Computed values

## β-Si$_{3}$N$_{4}$, nitrogen interstitial, charge +1, C1 symmetry, local vibrational mode: the 2nd highest of 2, mainly a stretch of Si-N, in a phonon gap
r2SCAN meta-GGA results
remark: its lab check passed, but had no case like this; the structure may be metastable in r2SCAN; may lie within the host's longitudinal optical band
harmonic wavenumber: 773 cm-1
harmonic wavenumber (¹⁵N in place of ¹⁴N at the defect's N): 760 cm-1

## α-quartz SiO2 (space group P3221), C on Si's site next to interstitial Cu, charge +2, C1 symmetry, local vibrational mode: the highest of 2
HSE06 at r2SCAN's lattice results
remark: its lab check passed, but had no case like this
harmonic wavenumber: 1588 cm-1

## H-covered Ge(001)-2×1, band of the symmetric Ge-H stretch of GeH2 bonded to two Ge (2 modes per cell) at the reacting site before the step H* + H* → H2(g) (with both atoms from the first of two neighbouring top atoms that aren't dimerised (GeH-H and GeH-H); each site atom also has an outer H), 2.6 nm² cell
DFT (PBEsol) results
harmonic wavenumber (intensity-weighted mean): 1994 cm-1

## OH-functionalized 4H-SiC(0001) with one group per top-layer Si atom, band of the Si-O stretch of OH bonded to Si (mixed with the motion of the slab's own bonds; the higher in wavenumber of 2 such; one mode per cell), 1.0 nm² surface cell
r2SCAN+rVV10 results
remark: an idealized termination
harmonic wavenumber: 948 cm-1
harmonic wavenumber with D in place of H: 945 cm-1

## diamond cubic Si, carbon in an interstitial position, charge +1, C2v symmetry, local vibrational mode: the highest of 2, mainly a stretch of Si-C
HSE06 at r2SCAN's lattice results
harmonic wavenumber (64-site cell): 886 cm-1

## hydroxylated bixbyite In$_{2}$O$_{3}$(111) surface with 3.4 bridging OH/nm², band of the skeletal bend at OH bonded to three In (mixed with the skeletal bend at In bonded to six O; one mode per cell) at the reacting site after the step O-H* + HfCl4 → O-HfCl3* + HCl, 1.8 nm² surface cell
rev-vdW-DF2 results
remark: such values missed their lab check in r2SCAN+rVV10; noisy force constants; the product may have lower forms; less sure, as it couples to atoms that were held
harmonic wavenumber: 386 cm-1

## α-Al$_{2}$O$_{3}$ (space group #167), complex of substitutional carbon on the oxygen site and substitutional carbon on the oxygen site, charge -1, C1 symmetry, local vibrational mode: the highest of 2
r2SCAN meta-GGA results
remark: its lab check passed, but had no case like this
harmonic wavenumber: 987 cm-1
harmonic wavenumber (¹³C in place of ¹²C at both of the defect's C): 958 cm-1

## hydroxylated monoclinic HfO$_{2}$($\bar{1}$11) with terminal and bridging OH densities of 2.3 and 2.3 nm⁻² respectively, band of the bend of OH bonded to two Hf (the lower in wavenumber of 2 such; one mode per cell) at the reacting site after the step OH* + aniline → NHPh* + H2O, 1.3 nm² surface cell
rev-vdW-DF2 results
remark: such values missed their lab check in r2SCAN+rVV10; the product may have lower forms
harmonic wavenumber: 683 cm-1